Simulation summary

Compound  Case  Theory  Remark  ¹¹⁵In C_Q [MHz]
amorphous In-Zn-O with In:Zn = 2:1  In atom (bonded to 6 O at 2.08 to 2.35 Å), defect-free, quenched sample 6  LAK on r²SCAN geometries  such values missed their lab check, which had only other elements; a learned potential made the glass  -208